hydroxylated α-cristobalite SiO2(101) (single silanols, 4.9 OH/nm²), band of the Si-O stretch of O bonded to Hf and Si (mixed with the Hf-O stretch of O bonded to Hf and Si; one mode per cell) at the reacting site before the step O-HfBr3* + H → O-HfBr2* + HBr (earlier: HfBr4 binds at O-H and loses Br as HBr), A_cell = 1.6 nm²
functional: DFT-PBEsol
mean bond distance of the stretching bonds: 1.630 angstrom